Calculated properties

Calculations on ordered Ba0.5Sr0.5Ga4 (C2/m) with PBE yield a density of states within about 0.2 eV of the Fermi level of 0.255 states/eV per atom.

With CHGNet 0.3.0 (machine-learned potential), we obtain for spinel CdAl2O4 a shear modulus (Hill average) of 54.16 GPa, a Young's modulus (Hill average) of 146.9 GPa, an elastic constant C11 of 207.3 GPa, an elastic constant C12 of 152.2 GPa, an elastic constant C44 of 84.95 GPa and a Poisson's ratio (Hill average) of 0.356.

Calculations on Pb3SnO4 (Pm) (+1% biaxial strain in the (001) plane) with rev-vdW-DF2 yield a longest distance from O to its first shell of neighbours of 2.497 Å and a strain normal to the (001) plane of -0.506 %.

With r2SCAN, we obtain for Ba3Ti2SnO9 (Cmm2) a lattice constant a of 5.696 Å, a lattice constant b of 17.09 Å, a lattice constant c of 4.122 Å, a density of 6.375 g/cm³, a mean distance to the nearest neighbour of 2.119 Å and a shortest distance from O to its first shell of neighbours of 1.835 Å.

With LDA, we obtain for ordered W0.5Mo0.5N (P6_3/mmc) a density of states within about 0.2 eV of the Fermi level of 0.359 states/eV per atom, a shear modulus (Hill average) of 232.6 GPa, a Young's modulus (Hill average) of 588.6 GPa, an elastic constant C11 of 683.4 GPa, an elastic constant C12 of 268.0 GPa and an elastic constant C13 of 253.5 GPa.

With PBE, we obtain for Ga2AlAs3 (Cm) (-1.5% uniaxial strain along [100]) a hole mass (harmonic mean over directions) of 0.093 m_e, an energy relative to the unstrained cell of 1.772 meV/atom and a uniaxial stress, positive in tension of -1.564 GPa.

With PBE, we obtain for beta-Ge3N4 (P6_3/m) (+2% uniaxial strain along [0001]) a lattice constant a of 8.090 Å, a lattice constant c of 3.173 Å, a density of 5.057 g/cm³, a mean distance to the nearest neighbour of 1.855 Å, a shortest distance from N to its first shell of neighbours of 1.850 Å and a longest distance from N to its first shell of neighbours of 1.870 Å. When unstrained Ge3N4 (phase not stated) is measured, the density is 5.25 g/cm³ (300 K). When unstrained Ge3N4 (β, P63/m) is measured, a = 8.038, c = 3.074 Å.

With PBEsol, we obtain for GaAl2B3N6 (Cm) (-1.5% uniaxial strain along [100]) a lattice constant a of 10.41 Å, a lattice constant b of 2.835 Å, a lattice constant c of 6.855 Å, a density of 4.078 g/cm³, a mean distance to the nearest neighbour of 1.661 Å and a shortest distance from Ga to its first shell of neighbours of 1.836 Å.

With PET-OMat-S (machine-learned potential), we obtain for Mg5STe4 (R3m) a formation energy of -0.95 eV/atom.

Calculations on RbKAs2F12 (P-1) with HSE06@PBE yield a calculated smallest direct gap of 7.780 eV.

With PBE, we obtain for ordered Hf0.5Zr0.5N (C2/m) (+3% uniaxial strain along [001], other dimensions held) a mean distance to the nearest neighbour of 2.287 Å, a shortest distance from N to its first shell of neighbours of 2.277 Å and a longest distance from N to its first shell of neighbours of 2.366 Å.

With PBE, we obtain for Mn3Co3Pt2 (P4mm) (+2% biaxial strain in the (001) plane) (remark: not the ground state) a lattice constant a of 3.861 Å, a lattice constant c of 7.250 Å, a density of 11.24 g/cm³, a mean distance to the nearest neighbour of 2.572 Å, a shortest distance from Mn to its first shell of neighbours of 2.574 Å and a longest distance from Mn to its first shell of neighbours of 2.817 Å.